First-principles data

monoclinic Y₆ScInN₈ in No. 12 by DFT-PBEsol (remark: doubtful: it includes the strain energy of another functional's geometry) => formation energy -1.62 eV/atom
CsKMgSe2 in P-4m2 by MACE-MPA-0 (machine-learned potential) => formation energy -0.83 eV/atom
CuPt-ordered GaP₀.₅As₀.₅ by PET-OMat-S (machine-learned potential) => formation energy -0.37 eV/atom
tetragonal EuPb₃ in No. 123 by MACE-MPA-0 (machine-learned potential) => formation energy -0.38 eV/atom; vs experiment: EuPb3 (AuCu3 type, Pm-3m): formation enthalpy = -41.94 kcal/mol (298 K, DTA)
rhombohedral PbCdSe₂ in No. 160 by PET-MAD-S 1.6 (machine-learned potential) => formation energy -0.59 eV/atom
zincblende GaAs by DFT (r2SCAN) => formation energy -0.46 eV/atom; vs experiment: formation enthalpy = -17 kcal/mol (298 K)
rhombohedral PbHgTe₂ in No. 166 by optB88-vdW => formation energy -0.27 eV/atom
hexagonal Zr₄AlCd in No. 187 by PET-OMAD-S (machine-learned potential) => formation energy -0.21 eV/atom